RhRuTe4 (P2_1/c, monoclinic)
functional: DFT-r2SCAN
11 component of the elastic stiffness tensor in Voigt notation: 227 GPa
12 component of the elastic stiffness tensor in Voigt notation: 50.9 GPa
13 component of the elastic stiffness tensor in Voigt notation: 51.7 GPa
22 component of the elastic stiffness tensor in Voigt notation: 230 GPa
23 component of the elastic stiffness tensor in Voigt notation: 50.6 GPa
33 component of the elastic stiffness tensor in Voigt notation: 227 GPa

Sc6SnS4 (Cmcm, orthorhombic)
functional: DFT-r2SCAN
11 component of the elastic stiffness tensor in Voigt notation: 127 GPa
12 component of the elastic stiffness tensor in Voigt notation: 83.2 GPa
13 component of the elastic stiffness tensor in Voigt notation: 67.5 GPa
22 component of the elastic stiffness tensor in Voigt notation: 130 GPa
23 component of the elastic stiffness tensor in Voigt notation: 65.7 GPa
33 component of the elastic stiffness tensor in Voigt notation: 152 GPa

La4Ag2AuGa (R-3m, rhombohedral)
functional: DFT-r2SCAN
11 component of the elastic stiffness tensor in Voigt notation: 87.6 GPa
12 component of the elastic stiffness tensor in Voigt notation: 47.3 GPa
13 component of the elastic stiffness tensor in Voigt notation: 42.9 GPa
33 component of the elastic stiffness tensor in Voigt notation: 94.2 GPa
44 component of the elastic stiffness tensor in Voigt notation: 17.9 GPa
14 component of the elastic stiffness tensor in Voigt notation: -5.3 GPa

Zr6C5O (C2/m, monoclinic)
functional: DFT-r2SCAN
44 component of the elastic stiffness tensor in Voigt notation: 177 GPa
55 component of the elastic stiffness tensor in Voigt notation: 178 GPa
66 component of the elastic stiffness tensor in Voigt notation: 171 GPa
15 component of the elastic stiffness tensor in Voigt notation: -7.0 GPa
25 component of the elastic stiffness tensor in Voigt notation: 11.0 GPa
35 component of the elastic stiffness tensor in Voigt notation: 2.3 GPa

wurtzite AlSb
functional: r2SCAN+rVV10
11 component of the elastic stiffness tensor in Voigt notation: 104 GPa
12 component of the elastic stiffness tensor in Voigt notation: 39.0 GPa
13 component of the elastic stiffness tensor in Voigt notation: 27.2 GPa
33 component of the elastic stiffness tensor in Voigt notation: 121 GPa
44 component of the elastic stiffness tensor in Voigt notation: 25.1 GPa

FeSnF4 (P-1, triclinic)
functional: r2SCAN+U
24 component of the elastic stiffness tensor in Voigt notation: 8.7 GPa
25 component of the elastic stiffness tensor in Voigt notation: 10.3 GPa
26 component of the elastic stiffness tensor in Voigt notation: 0.8 GPa
34 component of the elastic stiffness tensor in Voigt notation: 6.9 GPa
35 component of the elastic stiffness tensor in Voigt notation: 16.1 GPa
36 component of the elastic stiffness tensor in Voigt notation: -2.5 GPa

Y3ScSb2 (Immm, orthorhombic)
functional: r2SCAN+rVV10
11 component of the elastic stiffness tensor in Voigt notation: 102 GPa
12 component of the elastic stiffness tensor in Voigt notation: 46.6 GPa
13 component of the elastic stiffness tensor in Voigt notation: 36.3 GPa
22 component of the elastic stiffness tensor in Voigt notation: 98.1 GPa
23 component of the elastic stiffness tensor in Voigt notation: 48.7 GPa
33 component of the elastic stiffness tensor in Voigt notation: 141 GPa

BaMg11Au (C2/m, monoclinic)
functional: DFT-r2SCAN
46 component of the elastic stiffness tensor in Voigt notation: 0.9 GPa